{"compound": "CaIr2GaSi", "space_group": "P4/nmm", "method": "LDA", "density of states within about 0.2 eV of the Fermi level [states/eV per atom]": 0.323}
{"compound": "tetragonal Mn₂Fe₃Pd₃Ni₂", "space_group": "P4mm", "system": "(110) surface, 7.6 Å thick film", "method": "HSE06", "remark": "not the ground state", "density of states within about 0.2 eV of the Fermi level [states/eV per atom]": 0.277, "spin polarisation near the Fermi level [%]": -4.69, "largest spin moment on one atom [μB]": 4.549}
{"compound": "monoclinic Ag₃Al", "space_group": "C2/m", "system": "(100) surface, 10.0 Å thick film", "method": "HSE06", "density of states within about 0.2 eV of the Fermi level [states/eV per atom]": 0.240}
{"compound": "rhombohedral LaRuCo₂", "space_group": "R3m", "system": "(112̄0) surface, 8.3 Å thick film", "method": "AM05", "density of states within about 0.2 eV of the Fermi level [states/eV per atom]": 1.550, "spin polarisation near the Fermi level [%]": -38.10, "largest spin moment on one atom [μB]": 1.531}
{"compound": "orthorhombic Cu₅Zn₆", "space_group": "Immm", "system": "(001) surface, 11.3 Å thick film", "method": "PBEsol", "density of states within about 0.2 eV of the Fermi level [states/eV per atom]": 0.275}
{"compound": "SrSc4Zn5", "space_group": "P4/mmm", "method": "HSE06", "density of states within about 0.2 eV of the Fermi level [states/eV per atom]": 0.527}
{"compound": "SrMgGa4", "space_group": "P6/mmm", "system": "(10-10) surface, 11.8 Å film", "method": "PBEsol", "remark": "doubtful", "density of states within about 0.2 eV of the Fermi level [states/eV per atom]": 0.395}
{"compound": "CaYCu2Ge2", "space_group": "P-3m1", "system": "(11-20) surface, 6.3 Å film", "method": "WC", "density of states within about 0.2 eV of the Fermi level [states/eV per atom]": 0.662}
{"compound": "YZn2Ga2", "space_group": "P4/nmm", "method": "HSE12s", "density of states within about 0.2 eV of the Fermi level [states/eV per atom]": 0.205}
{"compound": "hexagonal VFeSb", "space_group": "P6₃/mmc", "method": "PBEsol", "density of states within about 0.2 eV of the Fermi level [states/eV per atom]": 1.389, "spin polarisation near the Fermi level [%]": 12.39}
{"compound": "Ru₄Ni₃", "system": "(100) film, film thickness ~8 Å, {221}-oriented with respect to the parent cubic axes", "method": "TM", "density of states within about 0.2 eV of the Fermi level [states/eV per atom]": 1.394}
{"compound": "orthorhombic In₅AlAs₃Sb₃", "space_group": "Amm2", "system": "(010) surface, 8.6 Å thick film", "method": "PBEsol", "density of states within about 0.2 eV of the Fermi level [states/eV per atom]": 0.446}
{"compound": "tetragonal Ir₅Rh₄", "space_group": "I4/mmm", "system": "(100) surface, 4.0 Å thick film", "method": "PBEsol", "density of states within about 0.2 eV of the Fermi level [states/eV per atom]": 1.858}
{"compound": "tetragonal Nb₃Pd₂", "space_group": "I4/mmm", "system": "(101) surface, 8.3 Å thick film", "method": "HISS", "density of states within about 0.2 eV of the Fermi level [states/eV per atom]": 0.649}
{"compound": "Sc3CoIn3Ge2", "space_group": "P-62m", "method": "LDA", "density of states within about 0.2 eV of the Fermi level [states/eV per atom]": 0.386}
{"compound": "tetragonal Ti₃Rh₂Pd", "space_group": "P4/mmm", "system": "(110) surface, 8.2 Å thick film", "method": "HSE06", "density of states within about 0.2 eV of the Fermi level [states/eV per atom]": 0.661}
{"compound": "tetragonal Mg₅Ni", "space_group": "P4/mmm", "system": "(110) surface, 8.8 Å thick film", "method": "HISS", "density of states within about 0.2 eV of the Fermi level [states/eV per atom]": 0.413}
{"compound": "hexagonal Nb₂CuAl₃", "space_group": "P6₃/mmc", "system": "(101̄0) surface, 4.4 Å thick film", "method": "r2SCAN+rVV10", "density of states within about 0.2 eV of the Fermi level [states/eV per atom]": 0.811}
{"compound": "CrPd₄", "system": "(001) film, film thickness ~8 Å", "method": "r2SCAN", "remark": "not the ground state", "density of states within about 0.2 eV of the Fermi level [states/eV per atom]": 1.047, "spin polarisation near the Fermi level [%]": 62.51, "largest spin moment on one atom [μB]": 3.710}
{"compound": "tetragonal Y₂AuSi₂", "space_group": "P4/mbm", "system": "(100) surface, 6.8 Å thick film", "method": "PBEsol", "remark": "doubtful", "density of states within about 0.2 eV of the Fermi level [states/eV per atom]": 0.528}
{"compound": "monoclinic Ca₂Pt₂GaSn₃", "space_group": "Cm", "system": "(010) surface, 10.9 Å thick film", "method": "HSE06", "density of states within about 0.2 eV of the Fermi level [states/eV per atom]": 0.271}
{"compound": "Ca2BiAs", "space_group": "P4/mmm", "system": "(110) surface, 12.5 Å film", "method": "WC", "density of states within about 0.2 eV of the Fermi level [states/eV per atom]": 0.520}
{"compound": "orthorhombic sodium nickel oxide", "space_group": "Pmmn", "method": "MS-B86bl", "density of states within about 0.2 eV of the Fermi level [states/eV per atom]": 0.230}
{"compound": "CaAuZn2", "space_group": "Cmcm", "method": "r2SCAN+SOC", "density of states within about 0.2 eV of the Fermi level [states/eV per atom]": 0.507}